Cu2CoSn (Fm-3m), at 4 GPa by DFT (r2SCAN) → ΔV/V_0 -2.652 %
Ta2W2CN (P2/m), +0.75% [100] uniaxial strain by DFT (r2SCAN) → density of electronic states g(E) within roughly 0.2 eV on either side of the Fermi level 0.430 states/eV per atom, E(ε) − E(0) 0.456 meV/atom, uniaxial normal stress (compression negative) 1.846 GPa
Ag4AsI (I4/mmm) by DFT (LDA) → density of electronic states g(E) within roughly 0.2 eV on either side of the Fermi level 0.366 states/eV per atom
Co6PtNi (P-6m2), +2% [11-20] uniaxial strain, lateral dimensions fixed by WC → computed electronic band gap 0.00 eV